Within RPBE + defect scattering theory, Mn on a lattice site (Mn_Ag) in Ag [Fm-3m] (remark: the functionals differ widely) is found to have a residual resistivity in the dilute limit of 2.35 μΩ cm per at.%.
Within ωB97M-V//ωB97X-D3(BJ), gaseous Mo(OH) (name: hydroxomolybdenum) is found to have a change in the cation's energy on relaxing from the neutral's geometry of -0.08 eV and a change in the anion's energy on relaxing from the neutral's geometry of -0.03 eV.
Ru on Pt's site in free-standing monolayer 1T-PtSe2 was studied in DFT-HSE06, where its highest stable charge equals 0.00 e and its lowest stable charge equals -1 e.
Within RPBE on r2SCAN+rVV10 geometries, a shorted FeCAP made of (001)-oriented Pca21 Hf0.5Zr0.5O2 and (111)-oriented, tantalum-terminated TaN electrodes (8 cation planes thick, ordered alloy, rock-salt TaN strained to fit the film, abrupt single-domain model, polarization counted from cubic fluorite, polarized from bottom to top, with one O vacancy in the outermost layer at the bottom interface, one per 79 Å², neutral cell) (remark: not checked against measurements; an electrode reconstructed; includes a change in the film far from the defect; includes the electrode's rearranging) is found to have a vacancy formation energy (relative to O2 at 0 K, uncorrected) of 4.15 eV.
Within rev-vdW-DF2, O2 on S's site in free-standing monolayer 1T-HfS2 (remark: not checked against measurements) is found to have a formation energy when neutral (from O2 gas and α-S) of -3.82 eV.
The band of the C-H stretch of CH3 bonded to Si (one mode per cell) on amorphous SiO2 with 4.1 Si-CH3 per nm² (1.5 nm² cell) was studied in DFT-PBEsol (remark: such values missed their lab check in r2SCAN+rVV10; one small patch, and a learned potential made the glass), where its harmonic wavenumber equals 3154 cm-1.
Within DFT-r2SCAN, amorphous Al60Ti40 (begun with parallel moments) (remark: a learned potential made the glass) is found to have a net magnetic moment of 0.06 μB/atom.
Within CCSD(T)//PBE0-D3(BJ), the gas-phase reaction In(NEtMe) → InH + MeN=CHMe (remark: not checked against measurements; the saddle lies below the separated products) is found to have an activation enthalpy at 298 K (one step) of 120.4 kJ/mol.
An O atom (bonded to 2 Si at 1.61 to 1.64 Å with an angle of 165°; 1.6 Å from the defect's centre; 0.3 Å into the amorphous SiO2 from the interface) at a Si dangling bond (backed by two Si and one O) (charge 0; spin moment 1 μB; 0.8 Å into the Si from the interface) in a stack of SiO2 on Si(001) under 1.5% biaxial tension was studied in DFT-HSE06 (remark: one small model of the interface), where its intrinsic-atomic-orbital (IAO) charge of O (ground state) equals -0.90 e.
Within r2SCAN on HSE06 geometries, a Mo-on-Hf substitution (Mo_Hf) in monoclinic HfO2 [P2_1/c] (charge 0, spin 1, about C1 symmetry, nucleus: Hf with 7 O at 2.05 to 2.25 Å, 3.42 Å from the atom with the most spin) (remark: hardly checked against measurements for such a metal; the isotropic part lacks core polarization) is found to have an isotropic ¹⁷⁷Hf hyperfine coupling a of 7.16 MHz and an axial ¹⁷⁷Hf hyperfine coupling b (A∥ = a + 2b) of 0.28 MHz.
Within rev-vdW-DF2, one Sb atom on free-standing pristine monolayer 1H-NbS2 (where it lands, in a periodic sheet of 48 atoms) is found to have a work function (on the atom's side) of 5.44 eV.
C on Si's site next to C on Si's site in 4H-SiC [P63mc] (4H polytype, charge +2, C1 symmetry, local vibrational mode: the 3rd highest of 4 found about its light atoms) was studied in PBEsol at r2SCAN's lattice (remark: the structure may be metastable in r2SCAN; the structure changed as it relaxed; further local modes may be missing; may lie within the host's longitudinal optical band), where its harmonic wavenumber equals 1011 cm-1.
Within PBE0-D3(BJ)//ωB97X-D3(BJ), the gas-phase dissociative electron attachment e⁻ + NbCl4(SMe) → NbCl3(SMe)⁻ + Cl (remark: not checked against measurements) is found to have a thermochemical threshold energy at 0 K of 0.82 eV.
Si-terminated NbSi2(10-12) with one Nb atom 1.2 Å below the surface replaced by Sn (Sn displaced from the lattice site after relaxation) was studied in RPBE on rescaled rev-vdW-DF2 geometries (remark: the same calculation in rev-vdW-DF2 missed its lab check on pure metals), where its substitution energy (Sn taken from solid α-Sn, Nb returned to solid Nb) equals 1.78 eV and its segregation energy (from the like site 4.1 Å deep, negative if this site is favored) equals -2.82 eV.
Within r2SCAN with HSE06 band edges, interstitial Na (Na_i) in monoclinic Ga2O3 (at the chemical-potential limit giving the lowest formation energy, Δμ(Na) = -1.34 eV (elemental reference)) (remark: a lower state may be missing; not checked against measurements) is found to have a formation energy with Fermi level at valence band top (charge +1) of -0.54 eV and a formation energy with Fermi level in mid gap of 1.56 eV.
A C atom (bonded to 3 H and N; one of 3 alike) of intact adsorbed NMe3 on clean (110)-oriented NiAl surface (surface coverage 1.08 nm⁻²) was studied in PBEsol ΔSCF on r2SCAN+rVV10 geometries (remark: its lab check passed, but had no case like this; the hole is probably overscreened in this small cell), where its core-level C 1s binding energy (from the Fermi level, calibrated to one measured line) equals 285.94 eV.
the gas-phase reaction CuCp(PMe3) → CuCp + PMe3 was studied in a collision-limit estimate on ωB97M-V//PBE0-D3(BJ) (remark: not checked against measurements; unsure, as CCSD(T) disagrees), where its log10 of an upper bound on the high-pressure rate constant in s⁻¹ (200 °C) equals -4.0, its log10 of an upper bound on the high-pressure rate constant in s⁻¹ (300 °C) equals 0.0 and its log10 of an upper bound on the high-pressure rate constant in s⁻¹ (400 °C) equals 2.8.
Within DFT-r2SCAN, interstitial Cl in MgAl2O4 spinel [Fd-3m] is found to have a distance from the Cl atom to its nearest neighbour, O (charge +2) of 1.62 Å and a distance from the Cl atom to its nearest neighbour, O (charge +1) of 1.63 Å.
Tetrakis(dimethylamido)hafnium adsorbed on a full inhibitor layer of iodoethane (bound by EtI → C2H5* + I*; 2.7 per nm²), less one molecule per cell, on Cu(111) (clean surface) (1.48 nm² supercell) was studied in rev-vdW-DF2//r2SCAN+rVV10 (remark: not checked against measurements), where its molecular adsorption energy (negative if bound) equals -0.91 eV.
the reaction SiCl2CH3* → CH3* + SiCl2* on Ru/Si-terminated CsCl-type RuSi(110) was studied in rev-vdW-DF2 (remark: not checked against measurements), where its reaction energy (each species adsorbed separately) equals 0.80 eV.
near-interface oxygen vacancy in a-HfO2/a-In3GaZn2O8 (5.5 Å deep in the a-HfO2 layer measured from interface 2, bonded to 3 Hf) was studied in DFT-HSE06 (remark: one site in one model; shallow levels aren't counted; a lower structure may be missing), where its stable charge across the gap of amorphous In3GaZn2O8 equals 2 e.
Within RPBE//rev-vdW-DF2, the reaction Ti(N(CH3)2)4(g) + 3/2 [Al(N(CH3)2)3]2(g) → Al3Ti(s) + 13 CH3NCH2(g) + 13/2 H2(g) (remark: this method missed its lab check, putting depositions too far uphill) is found to have an electronic reaction energy of 15.76 eV, a reaction free energy with each gas at 1 bar (200 °C) of 1.08 eV, a reaction free energy with each gas at 1 bar (300 °C) of -1.48 eV and a reaction free energy with each gas at 1 bar (400 °C) of -4.06 eV.
Within r2SCAN+rVV10, a polar o-phase (Pca21) Hf0.5Zr0.5O2 (001) film with 12 layers of metal ions and vacuum on both sides (bulk Ps along c, interleaved Hf and Zr atomic layers, nothing adsorbed, faces named from the direction of Ps as cut) (remark: not checked against measurements; the film left that phase as it relaxed, and what it became depends on the search; the k-mesh can miss a band edge) is found to have an ionisation energy (polarization's positive face) of 7.42 eV, an ionisation energy (polarization's negative face) of 7.43 eV, an electron affinity (polarization's positive face) of 3.35 eV, an electron affinity (polarization's negative face) of 3.36 eV and a calculated band gap (counting any surface states) of 4.07 eV.
Br_Te defect in a free-standing GaTe monolayer was studied in rev-vdW-DF2 (remark: a lower bound, as the guest's own compounds aren't counted; not checked against measurements), where its formation energy when neutral (Ga-rich, with Br from solid Br) equals 0.03 eV and its formation energy when neutral (Te-rich, with Br from solid Br) equals 0.61 eV.